Computed values

Crystal & Case & Functional & Remark & Result \\
\hline
anatase TiO$_2$ co-doped with 1 Nd on Ti and 1 F on O sites per 16 formula units & lowest arrangement found, stress-free, space group P1 & r2SCAN+rVV10 & not checked against measurements & mean distance between titanium and its coordinating neighbours 1.941 Å; shortest bond distance involving titanium 1.805 Å; effective coordination number (ECoN) of Ti 5.8; maximum Ti displacement from the ideal position 0.25 Å; mean distance between neodymium and its coordinating neighbours 2.282 Å; shortest bond distance involving neodymium 2.195 Å \\
P42/nmc tetragonal HfO$_2$ containing 6.25% titanium on the metal sites & clamped to the polar phase's (111) plane at -2% biaxial strain, in its own lowest orientation, one quasi-random Hf30Ti2O64 cell & r2SCAN+rVV10 & the tetragonal cell is distorted, and is tetragonal only on average & average bond length l$_{av}$ of Ti 1.943 Å \\